r2SCAN predicts that Ga₃P₂Sb [Cm] has a density of 4.745 g/cm³, a mean distance to the nearest neighbour of 2.404 Å, a lattice constant a of 17.50 Å, a lattice constant b of 4.014 Å, a lattice constant c of 8.045 Å and a β of the conventional cell of 103.4 °.

r2SCAN gives Mg₃ZnY₂Si₄ [Fmmm] a density of 3.665 g/cm³, a mean distance to the nearest neighbour of 2.610 Å, a lattice constant a of 8.142 Å, a lattice constant b of 8.345 Å, a lattice constant c of 11.43 Å and a mean distance from Mg to its 8 nearest neighbours of 2.803 Å.

PBEsol gives TlSbCl₆ [C2/m] a density of 3.570 g/cm³, a mean distance to the nearest neighbour of 2.507 Å, a lattice constant a of 9.749 Å, a lattice constant b of 7.729 Å, a lattice constant c of 8.200 Å and a β of the conventional cell of 125.8 °.

r2SCAN gives Cd4Zn2STe5 [P3m1] a density of 5.512 g/cm³, a mean distance to the nearest neighbour of 2.698 Å, a lattice constant a of 4.447 Å, a lattice constant c of 22.00 Å and a mean distance from the Zn site to its 4 nearest neighbours of 2.652 Å.

HSE06 predicts that post-aragonite SrCO₃ has a density of 4.124 g/cm³, a mean distance to the nearest neighbour of 1.550 Å, a lattice constant a of 5.128 Å, a lattice constant b of 5.203 Å, a lattice constant c of 4.456 Å and a shortest distance from Sr to another atom of 2.614 Å. Experimentally, SrCO3 (strontianite, Pnma) has a density of 3.785 g/cm³ (X-ray density from cell).

r2SCAN gives Mg₂CuGa₃ [Pmm2] a density of 5.238 g/cm³, a mean distance to the nearest neighbour of 2.578 Å and a mean distance from the Cu site to its 11 nearest neighbours of 2.812 Å.

PBEsol predicts that VHfCN [P4/nmm] has a density of 10.22 g/cm³, a mean distance to the nearest neighbour of 2.060 Å, a lattice constant a of 3.062 Å, a lattice constant c of 8.853 Å and a mean distance from the Hf site to its 6 nearest neighbours of 2.200 Å.

HSE06 gives Al₂Ga₂PAs₂Sb [P1] a density of 4.344 g/cm³, a mean distance to the nearest neighbour of 2.445 Å, a lattice constant a of 5.746 Å, a lattice constant b of 5.747 Å, a lattice constant c of 7.031 Å and a mean distance from Ga to its 4 nearest neighbours of 2.491 Å.

r2SCAN+D3(BJ) predicts that AuGaSSe [R3m] has a density of 6.640 g/cm³, a mean distance to the nearest neighbour of 2.422 Å, a lattice constant a of 3.945 Å, a lattice constant c of 42.05 Å and a mean distance from the Au site to its 4 nearest neighbours of 2.409 Å.

r2SCAN predicts that Ti₂V₃Mn [R3̄m] has a density of 5.938 g/cm³, a mean distance to the nearest neighbour of 2.517 Å, a lattice constant a of 5.099 Å, a lattice constant c of 11.31 Å and a mean distance from the Mn site to its 6 nearest neighbours of 2.391 Å.

r2SCAN gives ordered MgS₀.₂₅Te₀.₇₅ [R3m] a density of 3.453 g/cm³, a mean distance to the nearest neighbour of 2.661 Å, a lattice constant a of 4.423 Å, a lattice constant c of 43.61 Å and a mean distance from the Mg site to its 4 nearest neighbours of 2.719 Å.

r2SCAN predicts that Al₂TaAsO₈ [Cmmm] has a density of 6.294 g/cm³, a mean distance to the nearest neighbour of 1.870 Å, a lattice constant a of 6.203 Å, a lattice constant b of 6.358 Å, a lattice constant c of 5.858 Å and a mean distance from the Al site to its 6 nearest neighbours of 1.915 Å.